We ran r2SCAN meta-GGA on Y4Cu5Zn3 (Pm) and found that its ħω_p is 3.29 eV, its r.m.s. Fermi speed is 3.43 ×10⁵ m/s, its ρ·λ is 17.2 ×10⁻¹⁶ Ω m², its smallest principal plasma frequency is 2.57 eV, its largest principal value of ωp is 3.92 eV and its ρλ product along the best axis is 13.1 ×10⁻¹⁶ Ω m².
We ran r2SCAN meta-GGA on Mg3Ga6Al (Immm) and found that its ħω_p is 6.53 eV, its r.m.s. Fermi speed is 9.54 ×10⁵ m/s, its ρ·λ is 11.9 ×10⁻¹⁶ Ω m², its smallest principal plasma frequency is 5.30 eV, its largest principal value of ωp is 7.40 eV and its ρλ product along the best axis is 9.89 ×10⁻¹⁶ Ω m².
When Cu5Zn8 (I-43m) is calculated with r2SCAN meta-GGA, the ħω_p is 5.87 eV, the r.m.s. Fermi speed is 11.3 ×10⁵ m/s and the ρ·λ is 17.0 ×10⁻¹⁶ Ω m².
We ran r2SCAN meta-GGA on RuRhPd (P4/nmm) and found that its ħω_p is 6.65 eV, its r.m.s. Fermi speed is 4.53 ×10⁵ m/s, its ρ·λ is 5.48 ×10⁻¹⁶ Ω m², its smallest principal plasma frequency is 4.58 eV, its largest principal value of ωp is 7.48 eV and its ρλ product along the best axis is 4.37 ×10⁻¹⁶ Ω m².
We ran r2SCAN+rVV10 on C14H16AuS6 (P-1) and found that its ħω_p is 1.01 eV, its r.m.s. Fermi speed is 2.76 ×10⁵ m/s, its ρ·λ is 132 ×10⁻¹⁶ Ω m², its smallest principal plasma frequency is 0.10 eV, its largest principal value of ωp is 1.74 eV and its ρλ product along the best axis is 44.8 ×10⁻¹⁶ Ω m².
When Fe2Pd8In (C2/m) is calculated with r2SCAN meta-GGA, the ħω_p is 4.23 eV, the r.m.s. Fermi speed is 4.41 ×10⁵ m/s, the ρ·λ is 15.5 ×10⁻¹⁶ Ω m², the smallest principal plasma frequency is 3.77 eV, the largest principal value of ωp is 4.53 eV and the ρλ product along the best axis is 14.8 ×10⁻¹⁶ Ω m².
When CeCrB4 (Pbam) is calculated with r2SCAN meta-GGA, the ħω_p is 1.78 eV, the r.m.s. Fermi speed is 1.40 ×10⁵ m/s, the ρ·λ is 23.0 ×10⁻¹⁶ Ω m², the smallest principal plasma frequency is 1.15 eV, the largest principal value of ωp is 2.46 eV and the ρλ product along the best axis is 12.7 ×10⁻¹⁶ Ω m².
When Sr3Rh2Au2Ge4 (Immm) is calculated with r2SCAN meta-GGA, the ħω_p is 2.99 eV, the r.m.s. Fermi speed is 4.52 ×10⁵ m/s, the ρ·λ is 26.5 ×10⁻¹⁶ Ω m², the smallest principal plasma frequency is 2.10 eV, the largest principal value of ωp is 3.39 eV and the ρλ product along the best axis is 19.2 ×10⁻¹⁶ Ω m².
We ran r2SCAN meta-GGA on Am3SbO3 (C2/m) and found that its ħω_p is 2.04 eV, its r.m.s. Fermi speed is 2.24 ×10⁵ m/s, its ρ·λ is 45.0 ×10⁻¹⁶ Ω m², its smallest principal plasma frequency is 0.72 eV, its largest principal value of ωp is 3.38 eV and its ρλ product along the best axis is 22.2 ×10⁻¹⁶ Ω m².
When SrAu2Zn (R-3m) is calculated with r2SCAN meta-GGA, the ħω_p is 5.90 eV, the r.m.s. Fermi speed is 9.23 ×10⁵ m/s, the ρ·λ is 14.1 ×10⁻¹⁶ Ω m², the smallest principal plasma frequency is 3.42 eV, the largest principal value of ωp is 6.81 eV and the ρλ product along the best axis is 11.1 ×10⁻¹⁶ Ω m².
When Mg6Pt5Zn (P2/m) is calculated with r2SCAN meta-GGA, the ħω_p is 5.78 eV, the r.m.s. Fermi speed is 8.53 ×10⁵ m/s, the ρ·λ is 13.9 ×10⁻¹⁶ Ω m², the smallest principal plasma frequency is 4.29 eV, the largest principal value of ωp is 7.28 eV and the ρλ product along the best axis is 9.46 ×10⁻¹⁶ Ω m².
When La2Y2S3 (C2/m) is calculated with r2SCAN+rVV10, the ħω_p is 2.89 eV, the r.m.s. Fermi speed is 3.93 ×10⁵ m/s, the ρ·λ is 24.7 ×10⁻¹⁶ Ω m², the smallest principal plasma frequency is 2.28 eV, the largest principal value of ωp is 3.38 eV and the ρλ product along the best axis is 18.7 ×10⁻¹⁶ Ω m².
We ran r2SCAN+rVV10 on TiTaSe (P4/nmm) and found that its ħω_p is 3.68 eV, its r.m.s. Fermi speed is 4.14 ×10⁵ m/s, its ρ·λ is 17.7 ×10⁻¹⁶ Ω m², its smallest principal plasma frequency is 1.14 eV, its largest principal value of ωp is 4.43 eV and its ρλ product along the best axis is 12.4 ×10⁻¹⁶ Ω m².
When YMo2Fe2 (I4/mmm) is calculated with r2SCAN meta-GGA, the ħω_p is 3.67 eV, the r.m.s. Fermi speed is 3.32 ×10⁵ m/s, the ρ·λ is 12.9 ×10⁻¹⁶ Ω m², the smallest principal plasma frequency is 3.22 eV, the largest principal value of ωp is 3.88 eV and the ρλ product along the best axis is 11.8 ×10⁻¹⁶ Ω m².
We ran r2SCAN meta-GGA on Dy2AuAl6Si4 (R-3m) and found that its ħω_p is 4.13 eV, its r.m.s. Fermi speed is 7.77 ×10⁵ m/s, its ρ·λ is 23.3 ×10⁻¹⁶ Ω m², its smallest principal plasma frequency is 1.29 eV, its largest principal value of ωp is 4.98 eV and its ρλ product along the best axis is 16.1 ×10⁻¹⁶ Ω m².
When MnAl2Ge (Cmcm) is calculated with r2SCAN meta-GGA, the ħω_p is 2.44 eV, the r.m.s. Fermi speed is 5.00 ×10⁵ m/s, the ρ·λ is 42.4 ×10⁻¹⁶ Ω m², the smallest principal plasma frequency is 1.88 eV, the largest principal value of ωp is 2.86 eV and the ρλ product along the best axis is 30.6 ×10⁻¹⁶ Ω m².